Computed values

Task: estimate the PBE0-D3(BJ)//ωB97X-D3(BJ) result for the gas-phase DI process e⁻ + PdO(OH) → 2e⁻ + PdO⁺ + OH (remark: not checked against measurements).
Answer: reaction threshold energy from thermochemistry at 0 K 11.59 eV

Q: What does ωB97M-V//ωB97X-D3(BJ) give for gas-phase dissociative attachment (e + Al(SH) → SH + Al⁻) (remark: not checked against measurements)?
A: The reaction threshold energy from thermochemistry at 0 K is 3.66 eV.

Q: What does ωB97M-V//ωB97X-D3(BJ) give for the gas-phase dissociative ionization e⁻ + SbH2Cl → SbHCl + H⁺ + 2 e⁻ (remark: not checked against measurements)?
A: The reaction threshold energy from thermochemistry at 0 K is 16.12 eV.

Q: What does PBE0-D3(BJ)//ωB97X-D3(BJ) give for the EI fragmentation Pt(CO)3(NH3) + e⁻ → [CO]⁺ + Pt(CO)2(NH3) + 2e⁻ (gas phase) (remark: not checked against measurements)?
A: The reaction threshold energy from thermochemistry at 0 K is 14.82 eV.

Task: estimate the ωB97M-V//ωB97X-D3(BJ) result for the gas-phase ion-pair formation e⁻ + GaMe2(OH2) → GaMe(OH2)⁺ + CH3⁻ + e⁻ (remark: not checked against measurements).
Answer: reaction threshold energy from thermochemistry at 0 K 8.38 eV

Task: estimate the PBE0-D3(BJ)//ωB97X-D3(BJ) result for the gas-phase dissociative ionization e⁻ + RuF2(CO) → RuF2 + CO⁺ + 2 e⁻ (remark: not checked against measurements).
Answer: reaction threshold energy from thermochemistry at 0 K 15.19 eV

Task: estimate the r2SCAN-D4//ωB97X-D3(BJ) result for gas-phase dissociative attachment (e + Co(O2CH) → O2CH + Co⁻) (remark: not checked against measurements).
Answer: reaction threshold energy from thermochemistry at 0 K 2.76 eV

Q: What does B2GP-PLYP-D3(BJ)//ωB97X-D3(BJ) give for the gas-phase dissociative electron attachment e⁻ + SiH3SiH → SiH⁻ + SiH3 (remark: not checked against measurements)?
A: The reaction threshold energy from thermochemistry at 0 K is 1.42 eV.

Q: What does CCSD(T)//ωB97X-D3(BJ) give for the AlFI⁺ + F + 2e⁻ channel in electron ionization of gaseous AlF2I (remark: not checked against measurements)?
A: The reaction threshold energy from thermochemistry at 0 K is 14.35 eV.

Task: estimate the PBE0-D3(BJ)//ωB97X-D3(BJ) result for the gas-phase dissociative electron attachment e⁻ + Mo(iPr)F5 → Mo(iPr)F4⁻ + F (remark: not checked against measurements).
Answer: reaction threshold energy from thermochemistry at 0 K 0.68 eV

Task: estimate the CCSD(T)//ωB97X-D3(BJ) result for ion-pair production in the gas phase (e + SbCl2(NCO) → SbCl2⁺ + NCO⁻ + e) (remark: not checked against measurements).
Answer: reaction threshold energy from thermochemistry at 0 K 8.11 eV

Task: estimate the ωB97M-V//ωB97X-D3(BJ) result for the gas-phase dissociative electron attachment e⁻ + InMe(AsH3) → In(AsH3) + CH3⁻ (remark: not checked against measurements).
Answer: reaction threshold energy from thermochemistry at 0 K 2.31 eV